crystal  space group  case  theory  remark  result
a-HfO2 (6.7 OH/nm²)  -  reaction O-H* + Hf(NEtMe)4 → O-Hf(NEtMe)3* + HNEtMe (Hf(NEtMe)4 = tetrakis(ethylmethylamido)hafnium) at a full inhibitor layer of aniline (bound by aniline + OH* → C6H6N* + H2O; 4.2 per nm²), cell footprint 1.19 nm², gas pressure set to 10 Pa  transition-state theory on optB88-vdW//r2SCAN+rVV10  not checked against measurements; a surface atom is drawn up, over an unknown barrier; an unconfirmed saddle; one patch of a glass that a learned potential made; with estimated vibrations  log10 of the rate constant of the reverse reaction in s⁻¹ at 250 °C 0.1; log10 of the reaction probability at 250 °C -20.8
amorphous InGaZnO4  -  O atom (bonded to 1 In and 3 Ga; 2.81 Å from the defect) at an O vacancy (charge 0; the missing O was bonded to 1 In, 1 Ga and 1 Zn; nearest metals Ga at 1.8 Å, In at 2.1 Å, Zn at 2.4 Å, Ga at 2.8 Å and Ga at 3.2 Å)  LAK on r2SCAN geometries  such values missed their lab check; a learned potential made the glass; it may ionize in a larger cell  ¹⁷O quadrupolar coupling constant C_Q 2.72 MHz
amorphous multicomponent oxide with In, Ga and Zn cations in a mole ratio of 1:2:1  -  In atom (bonded to 5 O; 2.63 Å from the defect) at an O vacancy (charge 0; the missing O was bonded to 3 In; nearest metals In at 1.8 Å, In at 2.0 Å, In at 2.6 Å, Ga at 3.4 Å and Ga at 4.0 Å)  r²SCAN  not checked against measurements; a learned potential made the glass; includes a lasting rearrangement of the glass; with the core hole its sign may differ  In 1s binding energy shift without final-state effects, relative to the In average in the defect-free film 0.52 eV; ΔEB(In 1s, initial state) with respect to the same site in the defect-free cell 0.59 eV
complex of one oxygen vacancy and 2 hydrogen atoms near the a-SiO2/a-InGaZnO4 interface  -  z = 0.7 Å into amorphous InGaZnO4, with z = 0 at interface 2  HISS  one site in one model; shallow levels aren't counted; the passivant doesn't stay bonded at the defect; includes a wider rearrangement of the stack; its depth differs with its charge  equilibrium trap charge state with EF at Ev of a-InGaZnO4 4 e; thermodynamically stable charge state for EF at the a-InGaZnO4 CBM 2 e
dissociation step *CHNH → *CH + *NH on the (0001) facet of Ru  -  -  harmonic transition-state theory on r2SCAN+rVV10//rev-vdW-DF2  the same calculation in rev-vdW-DF2 missed its lab check on barriers  log₁₀ of the forward rate constant kf (s⁻¹) at 200 °C 4.5; log₁₀ of the forward rate constant kf (s⁻¹) at 300 °C 6.0; log₁₀ of the forward rate constant kf (s⁻¹) at 400 °C 7.1; log10 kb (s⁻¹ per site, unit coverages) at 300 °C -4.4
cubic W  Im-3m, no. 229  uniaxial strain ⊥ (100), zero transverse strain  r²SCAN  not checked against measurements; approximate; only a few wavevectors were tested  Cauchy stress at the first lattice instability (soft-phonon type) 51.1 GPa; nominal tensile strain at the onset of instability 17.9 %
gas-phase dissociative electron attachment e⁻ + B(vinyl)Cl2 → BCl2 + C2H3⁻  -  -  r2SCAN-D4//ωB97X-D3(BJ)  not checked against measurements  thermodynamic threshold (T = 0 K) 4.16 eV
InN  P63mc  threading edge (a-type) dislocation, Burgers vector 1/3⟨11-20⟩, line along [0001], glide plane (1-100), core structure: 4 ring, dipole array with cores 20 Å apart  r²SCAN  not checked against measurements; the cell has little or no gap, so it may not be converged  E_core (rc = b) 0.718 eV/Å; dislocation energy per unit length, including core and elastic contributions 1.630 eV/Å
CH3CCCCH adsorbed on Mo(110)  -  -  optB88-vdW//rev-vdW-DF2  the same calculation in rev-vdW-DF2 missed its lab check  adsorption energy ΔE_ads (exothermic negative) -5.33 eV; formation energy w.r.t. CH4(g) + H2(g) 3.68 eV
gas-phase dissociative electron attachment e⁻ + InCl(OMe) → In(OMe) + Cl⁻  -  -  B2GP-PLYP-D3(BJ)//ωB97X-D3(BJ)  not checked against measurements  thermodynamic threshold (T = 0 K) -1.60 eV
the reaction Ta(NH)Br4* → Ta(NH)Br3* + Br* on N-terminated ε-TaN(10-11)  -  -  RPBE//rev-vdW-DF2  -  ETS − EIS, with the adsorbed reactant as initial state 0.02 eV
Si substituting for Ni at the Σ5 (210)[001] symmetric tilt grain boundary in CsCl-type NiAl  -  substituting for Ni 2.7 Å from the boundary plane, one solute atom per 0.73 nm²  r²SCAN  not checked against measurements  E_seg vs. substitutional solute in bulk NiAl (E_seg < 0: segregation favored) -0.60 eV